Relaxed structures from a DFT study of interstitial N at the Frank partial of vacancy type in Si (Fd-3m)

They can include metastable forms and reference structures, such as a clean host or a free molecule. Learned potentials proposed many of the starting structures, and made any amorphous part.

The defect in the dipole's cell (NSi616, charge -1), relaxed in r2SCAN:
617
Lattice="21.269 -20.057 -2.2998 19.0102 20.057 1.6686 0 0 15.3992" pbc="T T T"
Si 34.034 -6.048 -0.569
Si 34.046 -3.649 -0.594
Si 29.603 -3.171 -0.586
Si 36.283 -2.787 -0.599
Si 31.87 -7.083 -0.522
Si 22.998 -13.384 -0.354
Si 23.028 -11.033 -0.359
Si 29.713 -10.607 -0.435
Si 25.256 -10.163 -0.388
Si 25.29 -7.805 -0.387
Si 20.735 -7.298 -0.353
Si 27.48 -6.803 -0.426
Si 27.513 -4.426 -0.409
Si 22.926 -4.219 -0.356
Si 18.611 -1.135 -0.382
Si 18.446 -17.274 -0.326
Si 20.715 -16.522 -0.336
Si 20.743 -14.172 -0.333
Si 16.185 -13.318 -0.297
Si 16.199 -10.956 -0.291
Si 18.48 -10.339 -0.324
Si 18.497 -8.021 -0.333
Si 14.02 -6.875 -0.292
Si 20.726 -4.991 -0.349
Si 14.039 -4.542 -0.328
Si 16.345 -4.165 -0.345
Si 22.77 -1.936 -0.306
Si 24.882 -1.119 -0.252
Si 11.759 -9.708 -0.195
Si 11.73 -7.321 -0.163
Si 24.858 1.147 -0.157
Si 7.355 -6.048 -0.085
Si 7.389 -3.631 -0.041
Si 9.66 -2.883 -0.045
Si 2.816 -0.381 0.049
Si 0.569 0.392 0.028
Si 27.138 1.371 -0.018
Si 7.31 0.439 0.136
Si 9.547 -0.347 0.246
Si 30.747 0.355 1.075
Si 32.984 -0.423 1.228
Si 32.917 -2.862 1.33
Si 13.19 -1.364 1.274
Si 39.723 -0.38 1.328
Si 37.488 0.398 1.315
Si 30.723 -6.324 1.39
Si 30.739 -3.892 1.351
Si 15.47 -1.135 1.428
Si 30.623 2.908 1.352
Si 32.891 3.66 1.372
Si 32.921 6.08 1.41
Si 26.369 -13.258 1.544
Si 26.397 -10.882 1.532
Si 28.577 -9.883 1.494
Si 28.615 -7.493 1.489
Si 24.125 -7.139 1.543
Si 26.315 -3.862 1.534
Si 15.441 1.13 1.522
Si 28.552 7.366 1.475
Si 28.52 9.751 1.514
Si 21.861 -17.287 1.588
Si 24.119 -16.49 1.578
Si 17.319 -14.121 1.62
Si 24.141 -14.127 1.568
Si 19.596 -13.421 1.595
Si 19.623 -11.082 1.595
Si 21.877 -10.315 1.569
Si 15.108 -10.09 1.641
Si 21.898 -7.983 1.567
Si 15.107 -7.746 1.628
Si 17.396 -7.239 1.594
Si 17.418 -4.941 1.583
Si 24.125 -4.811 1.557
Si 19.635 -4.224 1.577
Si 12.968 -3.65 1.595
Si 19.614 -1.918 1.557
Si 21.756 -1.149 1.611
Si 17.55 1.95 1.589
Si 23.949 4.187 1.642
Si 26.252 4.571 1.619
Si 26.265 6.906 1.598
Si 21.787 8.038 1.644
Si 21.798 10.358 1.646
Si 24.079 10.983 1.609
Si 24.091 13.345 1.624
Si 12.835 -10.639 1.712
Si 26.075 -1.571 1.688
Si 21.705 1.152 1.659
Si 23.847 1.916 1.742
Si 17.362 4.229 1.673
Si 12.775 4.423 1.74
Si 19.562 5.006 1.658
Si 19.548 7.313 1.67
Si 14.99 7.811 1.716
Si 15.018 10.172 1.72
Si 17.247 11.046 1.689
Si 17.273 13.399 1.69
Si 19.53 14.188 1.667
Si 19.558 16.539 1.677
Si 21.832 17.292 1.666
Si 8.411 -6.987 1.822
Si 10.657 -6.363 1.787
Si 10.663 -3.945 1.837
Si 12.8 6.801 1.758
Si 10.568 10.58 1.79
Si 3.972 -3.551 1.917
Si 6.244 -2.801 1.904
Si 10.694 3.146 1.936
Si 6.228 3.656 1.942
Si 6.239 6.049 1.917
Si 8.418 7.048 1.887
Si 6.191 -0.388 2.036
Si 27.687 0.14 1.979
Si 3.951 0.405 1.991
Si 3.992 2.798 1.952
Si 10.57 0.679 2.228
Si 29.713 -0.667 2.913
Si 12.615 -0.115 3.142
Si 36.278 -2.785 3.246
Si 36.324 -0.39 3.214
Si 34.092 0.407 3.178
Si 31.858 -7.049 3.316
Si 34.033 -6.041 3.278
Si 34.042 -3.643 3.261
Si 29.591 -3.134 3.259
Si 34.033 2.823 3.281
Si 36.301 3.571 3.27
Si 29.62 3.99 3.305
Si 31.867 7.03 3.348
Si 29.714 -10.597 3.412
Si 27.48 -6.794 3.424
Si 27.511 -4.414 3.437
Si 16.464 -1.897 3.376
Si 14.234 1.586 3.445
Si 29.621 6.408 3.371
Si 18.432 -17.277 3.524
Si 20.707 -16.525 3.513
Si 20.739 -14.173 3.516
Si 22.995 -13.384 3.495
Si 23.028 -11.032 3.49
Si 18.481 -10.337 3.525
Si 25.256 -10.16 3.462
Si 18.498 -8.019 3.516
Si 25.291 -7.8 3.461
Si 20.737 -7.296 3.496
Si 20.73 -4.99 3.498
Si 14.037 -4.541 3.522
Si 16.343 -4.165 3.507
Si 22.931 -4.215 3.489
Si 22.752 -1.935 3.543
Si 18.608 -1.134 3.478
Si 18.546 1.166 3.522
Si 27.316 3.688 3.546
Si 25.173 7.781 3.526
Si 25.17 10.124 3.524
Si 27.442 10.685 3.453
Si 16.185 -13.316 3.551
Si 16.199 -10.954 3.558
Si 14.019 -6.875 3.558
Si 24.857 -1.113 3.602
Si 20.687 1.936 3.575
Si 13.977 3.87 3.639
Si 20.653 4.243 3.58
Si 16.167 4.822 3.611
Si 22.87 4.962 3.568
Si 16.159 7.15 3.632
Si 22.886 7.261 3.566
Si 18.386 7.997 3.603
Si 18.399 10.331 3.609
Si 20.654 11.099 3.579
Si 20.677 13.439 3.587
Si 16.133 14.138 3.624
Si 22.955 14.142 3.56
Si 16.156 16.501 3.622
Si 18.414 17.3 3.61
Si 11.759 -9.705 3.654
Si 11.729 -7.319 3.687
Si 24.824 1.153 3.692
Si 11.668 7.487 3.702
Si 11.705 9.873 3.705
Si 13.88 10.888 3.657
Si 13.906 13.265 3.651
Si 7.356 -6.049 3.767
Si 7.39 -3.632 3.811
Si 9.661 -2.884 3.805
Si 27.097 1.399 3.83
Si 9.561 6.319 3.809
Si 2.817 -0.382 3.911
Si 0.569 0.392 3.897
Si 7.366 2.873 3.87
Si 9.549 3.89 3.857
Si 7.312 0.438 3.986
Si 9.549 -0.347 4.095
Si 30.749 0.397 4.822
Si 13.187 -1.364 5.125
Si 32.963 -0.409 5.071
Si 30.716 -6.307 5.239
Si 30.727 -3.87 5.202
Si 32.906 -2.851 5.181
Si 39.677 -0.378 5.18
Si 37.418 0.394 5.174
Si 30.619 2.933 5.182
Si 32.889 3.668 5.216
Si 28.577 -9.879 5.342
Si 28.615 -7.488 5.337
Si 15.465 -1.135 5.281
Si 32.92 6.086 5.257
Si 28.546 7.381 5.313
Si 21.857 -17.287 5.435
Si 24.117 -16.49 5.426
Si 24.14 -14.127 5.417
Si 19.593 -13.421 5.444
Si 26.369 -13.257 5.393
Si 19.623 -11.081 5.444
Si 26.397 -10.88 5.381
Si 21.877 -10.314 5.419
Si 21.899 -7.981 5.416
Si 17.399 -7.237 5.444
Si 24.125 -7.136 5.392
Si 17.422 -4.939 5.432
Si 24.126 -4.808 5.404
Si 19.641 -4.224 5.427
Si 26.314 -3.854 5.382
Si 12.967 -3.65 5.446
Si 19.622 -1.918 5.414
Si 15.439 1.13 5.377
Si 17.548 1.951 5.449
Si 26.26 6.92 5.444
Si 28.518 9.76 5.357
Si 17.316 -14.12 5.469
Si 15.111 -10.086 5.49
Si 15.109 -7.743 5.477
Si 26.06 -1.564 5.532
Si 21.766 -1.149 5.474
Si 21.691 1.151 5.511
Si 17.362 4.229 5.526
Si 23.944 4.188 5.493
Si 26.244 4.589 5.465
Si 19.562 5.006 5.513
Si 19.548 7.313 5.523
Si 21.787 8.039 5.498
Si 21.799 10.359 5.498
Si 17.248 11.045 5.543
Si 24.08 10.981 5.462
Si 24.092 13.343 5.476
Si 17.273 13.398 5.547
Si 19.531 14.188 5.521
Si 19.558 16.538 5.534
Si 21.833 17.291 5.521
Si 12.837 -10.634 5.561
Si 10.658 -6.364 5.638
Si 23.828 1.916 5.597
Si 12.777 4.419 5.593
Si 12.803 6.795 5.613
Si 14.992 7.808 5.568
Si 15.02 10.169 5.576
Si 10.563 10.601 5.631
Si 8.413 -6.993 5.675
Si 10.663 -3.946 5.688
Si 8.419 7.055 5.734
Si 3.975 -3.552 5.768
Si 6.246 -2.801 5.754
Si 27.653 0.163 5.798
Si 3.96 0.407 5.842
Si 3.995 2.8 5.802
Si 10.695 3.143 5.787
Si 6.23 3.66 5.792
Si 6.241 6.054 5.766
Si 6.197 -0.389 5.887
Si 10.569 0.678 6.078
Si 29.708 -0.617 6.632
Si 12.611 -0.117 6.993
Si 34.015 -6.032 7.131
Si 34.007 -3.631 7.132
Si 29.582 -3.1 7.115
Si 36.249 -2.78 7.102
Si 36.242 -0.384 7.088
Si 33.973 0.404 7.096
Si 34.019 2.827 7.13
Si 36.29 3.571 7.118
Si 29.61 4.04 7.131
Si 31.842 -7.042 7.169
Si 16.462 -1.897 7.227
Si 29.615 6.437 7.208
Si 31.867 7.037 7.196
Si 22.995 -13.384 7.344
Si 23.028 -11.032 7.339
Si 29.71 -10.598 7.262
Si 25.256 -10.16 7.311
Si 25.292 -7.8 7.309
Si 20.74 -7.295 7.346
Si 27.481 -6.792 7.272
Si 20.736 -4.989 7.349
Si 27.517 -4.409 7.282
Si 22.938 -4.218 7.343
Si 18.606 -1.134 7.329
Si 14.23 1.584 7.298
Si 27.445 10.677 7.308
Si 18.429 -17.276 7.369
Si 20.704 -16.524 7.361
Si 20.738 -14.173 7.365
Si 16.19 -13.305 7.4
Si 16.204 -10.946 7.408
Si 18.484 -10.333 7.374
Si 18.501 -8.016 7.366
Si 14.02 -6.876 7.408
Si 14.038 -4.542 7.372
Si 16.345 -4.166 7.357
Si 22.779 -1.937 7.403
Si 18.553 1.166 7.379
Si 20.697 1.935 7.438
Si 27.313 3.709 7.382
Si 20.657 4.242 7.433
Si 22.875 4.961 7.424
Si 22.89 7.26 7.419
Si 25.179 7.774 7.385
Si 25.172 10.119 7.379
Si 20.655 11.099 7.431
Si 20.679 13.438 7.439
Si 22.956 14.142 7.411
Si 11.761 -9.709 7.506
Si 11.73 -7.322 7.537
Si 24.893 -1.125 7.481
Si 24.81 1.145 7.54
Si 13.978 3.868 7.492
Si 16.166 4.821 7.463
Si 16.16 7.149 7.484
Si 11.665 7.496 7.548
Si 18.386 7.997 7.455
Si 18.401 10.329 7.461
Si 13.876 10.894 7.506
Si 13.895 13.272 7.506
Si 16.124 14.144 7.476
Si 16.139 16.509 7.478
Si 18.401 17.302 7.461
Si 7.357 -6.051 7.617
Si 11.697 9.887 7.551
Si 7.391 -3.634 7.661
Si 9.661 -2.884 7.656
Si 0.564 0.392 7.733
Si 27.073 1.425 7.654
Si 7.367 2.875 7.719
Si 9.549 3.892 7.705
Si 9.56 6.322 7.658
Si 2.813 -0.381 7.751
Si 7.314 0.439 7.836
Si 9.55 -0.348 7.946
Si 30.571 0.533 8.568
Si 13.185 -1.365 8.976
Si 32.751 -0.431 9.027
Si 39.686 -0.378 9.014
Si 37.434 0.396 8.996
Si 30.619 3.007 8.994
Si 30.685 -6.305 9.088
Si 30.674 -3.869 9.09
Si 32.839 -2.843 9.06
Si 15.464 -1.136 9.131
Si 32.895 3.696 9.059
Si 32.928 6.102 9.108
Si 26.366 -13.262 9.242
Si 26.392 -10.888 9.231
Si 28.569 -9.886 9.191
Si 28.599 -7.502 9.192
Si 24.129 -7.142 9.244
Si 26.341 -3.878 9.246
Si 15.438 1.128 9.228
Si 28.556 7.361 9.179
Si 28.522 9.747 9.215
Si 21.856 -17.288 9.282
Si 24.115 -16.492 9.274
Si 17.315 -14.122 9.317
Si 24.138 -14.13 9.266
Si 19.593 -13.423 9.294
Si 19.623 -11.082 9.294
Si 21.877 -10.317 9.269
Si 15.112 -10.087 9.341
Si 21.901 -7.983 9.266
Si 15.11 -7.743 9.328
Si 17.4 -7.237 9.294
Si 17.423 -4.939 9.282
Si 24.142 -4.812 9.256
Si 19.643 -4.224 9.276
Si 12.967 -3.651 9.296
Si 19.622 -1.918 9.263
Si 21.767 -1.151 9.32
Si 17.546 1.95 9.3
Si 23.958 4.184 9.346
Si 26.264 4.566 9.331
Si 26.27 6.902 9.304
Si 21.789 8.039 9.349
Si 21.8 10.358 9.349
Si 24.081 10.98 9.313
Si 24.093 13.342 9.327
Si 12.838 -10.637 9.414
Si 26.172 -1.578 9.375
Si 21.715 1.15 9.372
Si 17.362 4.229 9.377
Si 12.775 4.422 9.441
Si 19.563 5.006 9.363
Si 19.55 7.313 9.374
Si 14.99 7.811 9.417
Si 15.017 10.172 9.423
Si 17.246 11.047 9.391
Si 17.271 13.4 9.394
Si 19.529 14.188 9.369
Si 19.556 16.539 9.379
Si 21.831 17.292 9.367
Si 8.414 -6.994 9.525
Si 10.658 -6.365 9.488
Si 10.663 -3.947 9.538
Si 23.86 1.912 9.464
Si 12.801 6.8 9.459
Si 10.557 10.607 9.481
Si 3.973 -3.551 9.615
Si 6.245 -2.801 9.603
Si 27.767 0.191 9.576
Si 3.993 2.799 9.65
Si 10.694 3.146 9.636
Si 6.229 3.659 9.64
Si 6.239 6.052 9.615
Si 8.417 7.055 9.583
Si 6.194 -0.388 9.734
N 29.45 -0.212 9.663
Si 3.956 0.406 9.686
Si 10.569 0.68 9.927
Si 12.61 -0.116 10.843
Si 36.262 -2.78 10.942
Si 30.303 -1.03 10.94
Si 36.284 -0.386 10.905
Si 34.034 0.402 10.886
Si 31.846 -7.048 11.004
Si 34.019 -6.029 10.974
Si 34.023 -3.629 10.957
Si 34.012 2.824 10.977
Si 36.287 3.569 10.968
Si 29.643 3.982 11.021
Si 29.71 -10.599 11.11
Si 27.444 -6.856 11.135
Si 29.544 -3.254 11.084
Si 16.462 -1.898 11.076
Si 14.227 1.586 11.147
Si 29.632 6.4 11.08
Si 31.873 7.033 11.052
Si 18.432 -17.277 11.218
Si 20.705 -16.528 11.21
Si 20.736 -14.179 11.214
Si 22.989 -13.395 11.194
Si 23.017 -11.048 11.19
Si 18.484 -10.335 11.224
Si 25.241 -10.187 11.163
Si 18.502 -8.017 11.215
Si 25.271 -7.839 11.165
Si 20.742 -7.294 11.195
Si 20.74 -4.986 11.196
Si 14.038 -4.543 11.222
Si 27.479 -4.508 11.169
Si 16.345 -4.167 11.206
Si 22.944 -4.215 11.187
Si 22.803 -1.931 11.236
Si 18.606 -1.135 11.176
Si 18.554 1.165 11.227
Si 25.181 7.772 11.234
Si 25.174 10.117 11.229
Si 27.446 10.676 11.158
Si 16.189 -13.313 11.253
Si 16.203 -10.952 11.259
Si 14.02 -6.876 11.258
Si 24.927 -1.125 11.281
Si 20.698 1.934 11.285
Si 27.346 3.654 11.251
Si 13.976 3.87 11.34
Si 20.66 4.241 11.282
Si 16.165 4.823 11.312
Si 22.879 4.959 11.27
Si 16.158 7.15 11.332
Si 22.892 7.258 11.269
Si 18.385 7.998 11.304
Si 18.399 10.331 11.309
Si 20.654 11.1 11.279
Si 13.892 13.275 11.348
Si 20.678 13.439 11.287
Si 16.122 14.144 11.321
Si 22.956 14.142 11.26
Si 16.14 16.509 11.317
Si 18.401 17.302 11.305
Si 11.761 -9.708 11.356
Si 11.73 -7.321 11.388
Si 24.921 1.14 11.376
Si 11.664 7.496 11.395
Si 11.697 9.885 11.395
Si 13.873 10.895 11.353
Si 7.357 -6.05 11.466
Si 7.391 -3.633 11.51
Si 9.661 -2.884 11.504
Si 27.22 1.343 11.528
Si 9.558 6.323 11.506
Si 2.813 -0.381 11.598
Si 0.564 0.392 11.576
Si 7.365 2.875 11.568
Si 9.547 3.893 11.555
Si 7.312 0.439 11.684
Si 9.548 -0.347 11.794
Si 13.184 -1.364 12.825
Si 30.85 0.377 12.767
Si 37.444 0.396 12.842
Si 30.765 -3.976 12.935
Si 32.906 -2.854 12.886
Si 33.049 -0.418 12.857
Si 39.694 -0.377 12.861
Si 30.638 2.915 12.927
Si 32.898 3.667 12.929
Si 28.573 -9.896 13.046
Si 28.612 -7.517 13.042
Si 30.73 -6.37 12.963
Si 15.462 -1.135 12.979
Si 32.927 6.084 12.962
Si 28.559 7.359 13.027
Si 21.858 -17.289 13.133
Si 24.117 -16.493 13.125
Si 24.139 -14.131 13.116
Si 19.598 -13.42 13.145
Si 26.367 -13.265 13.094
Si 19.624 -11.081 13.145
Si 26.394 -10.892 13.082
Si 21.876 -10.318 13.119
Si 21.896 -7.985 13.118
Si 17.4 -7.237 13.143
Si 24.12 -7.146 13.095
Si 17.424 -4.94 13.131
Si 24.117 -4.818 13.114
Si 19.644 -4.224 13.123
Si 26.3 -3.882 13.094
Si 12.967 -3.651 13.145
Si 19.633 -1.918 13.103
Si 15.436 1.13 13.076
Si 17.545 1.951 13.146
Si 26.273 6.898 13.148
Si 28.523 9.746 13.064
Si 17.323 -14.118 13.17
Si 15.111 -10.089 13.191
Si 15.11 -7.745 13.177
Si 26.101 -1.584 13.232
Si 21.782 -1.151 13.155
Si 21.74 1.15 13.202
Si 17.362 4.23 13.224
Si 23.963 4.179 13.189
Si 26.267 4.561 13.17
Si 19.563 5.007 13.21
Si 19.549 7.314 13.222
Si 21.788 8.039 13.196
Si 21.799 10.359 13.197
Si 17.245 11.047 13.239
Si 24.081 10.981 13.161
Si 24.093 13.343 13.175
Si 17.271 13.4 13.24
Si 19.528 14.189 13.216
Si 19.556 16.54 13.226
Si 21.831 17.292 13.215
Si 12.837 -10.64 13.263
Si 10.657 -6.364 13.337
Si 23.894 1.903 13.278
Si 12.774 4.423 13.29
Si 12.799 6.801 13.307
Si 14.989 7.811 13.265
Si 15.016 10.172 13.27
Si 10.557 10.604 13.324
Si 8.412 -6.993 13.373
Si 10.662 -3.946 13.387
Si 8.416 7.054 13.432
Si 3.973 -3.55 13.464
Si 6.244 -2.8 13.451
Si 27.743 0.1 13.53
Si 3.955 0.406 13.535
Si 3.992 2.799 13.499
Si 10.693 3.146 13.486
Si 6.228 3.658 13.49
Si 6.238 6.052 13.465
Si 6.194 -0.388 13.583
Si 10.567 0.68 13.777
Si 29.741 -0.701 14.532
Si 12.61 -0.116 14.692
Si 36.363 -0.393 14.788
Si 34.154 0.416 14.769
Si 34.046 2.828 14.84
Si 36.309 3.577 14.823
Si 16.466 -1.897 14.921
Si 29.628 3.989 14.873
Si 29.625 6.405 14.931
Si 31.87 7.029 14.9
Si 14.227 1.586 14.996
Si 27.445 10.677 15.005
Si 18.564 1.166 15.066
Si 20.71 1.935 15.117
Si 27.327 3.669 15.1
Si 20.66 4.241 15.127
Si 22.878 4.957 15.113
Si 22.892 7.257 15.114
Si 25.18 7.772 15.077
Si 25.173 10.117 15.075
Si 20.653 11.1 15.128
Si 20.677 13.44 15.135
Si 22.955 14.143 15.108
Si 13.976 3.871 15.189
Si 16.165 4.823 15.16
Si 16.158 7.15 15.181
Si 11.664 7.496 15.245
Si 18.384 7.998 15.152
Si 11.696 9.886 15.243
Si 18.399 10.331 15.157
Si 13.875 10.893 15.201
Si 13.896 13.272 15.193
Si 16.125 14.143 15.168
Si 16.145 16.507 15.164
Si 18.405 17.302 15.154
Si 7.365 2.874 15.418
Si 9.547 3.892 15.405
Si 9.558 6.323 15.356
